DFT results

compound & case & theory & remark & ⁶⁹Ga quadrupole coupling constant [MHz] & integrated spin magnetization in the atom's Voronoi volume [electrons] \\
\hline
hexagonal GaN & nearest-neighbor H$_{i}$–F$_{i}$ pair, charge +1, spin 1/2, about C1 symmetry, nucleus: Ga with 4 N at 1.93 to 1.96 Å, 4.32 Å from the atom with the most spin & DD-PBE0 on HSE06 geometries & a lower, rearranged state exists & -6.82 & 0.007 \\